Calculated properties

r2SCAN with a full core hole gives an O atom (of a hydroxyl; neighbours Zn at 2.04 Å (which has 4 O), In at 2.14 Å (6 O), Ga at 2.18 Å (5 O); H at 1.022 Å; 1.02 Å from the defect) at interstitial H (charge +1; as a hydroxyl; nearest metals Zn at 2.4 Å, Ga at 2.5 Å, In at 2.6 Å, In at 2.7 Å and In at 2.7 Å) in amorphous mixed oxide of indium, gallium and zinc in the atomic proportions 2:1:1 (remark: such values missed their lab check; a learned potential made the glass) a shift of the onset of the O K-edge absorption (relative to the same atom without the defect) of 1.72 eV and a shift of the centroid of the O K-edge absorption (relative to the same atom without the defect) of 0.88 eV.
r2SCAN+rVV10 gives a surface O atom (bonded to H and Zr, and to Si of the adsorbate; 0.9 Å above the adsorbate-free surface's top heavy atom) beside reacted SiHCl3 (split into Cl2HSi (on O and Zr) and Cl (on Zr)) on hydroxylated m-ZrO2(-111) slab with 4.5 bridge-bonded OH per nm² of surface (coverage 0.75 × 10¹⁴ cm⁻²) (remark: other products may be lower) a bond length O-H of 0.96 Å, a bond length O-Zr of 2.27 Å and a bond length O-Si (to the adsorbate) of 1.75 Å.
rev-vdW-DF2 gives the reaction HF* + O* → OH* + F* on Cu(111) a F-H distance in the transition state (breaking bond) of 1.16 Å, a H-O distance in the transition state (forming bond) of 1.22 Å, a magnitude of the transition state's imaginary frequency (rigid slab) of 492 cm-1, a net Bader charge on the adsorbate in the transition state of -1.15 e and a zero-point correction to the forward barrier of -0.05 eV.
r²SCAN predicts that a Ga atom (bonded to 4 O; 3.78 Å from the defect) at an O vacancy (charge 0; the missing O was bonded to 1 In and 2 Ga; nearest metals Ga at 1.5 Å, Ga at 1.6 Å, In at 2.3 Å, In at 3.5 Å and Ga at 3.6 Å) in amorphous In-Ga-O with In:Ga = 1:1 (remark: such values missed their lab check; a learned potential made the glass; includes a lasting rearrangement of the glass) has a quadrupole coupling C_Q of ⁷¹Ga of 25.0 MHz and a field-gradient asymmetry η of 0.61.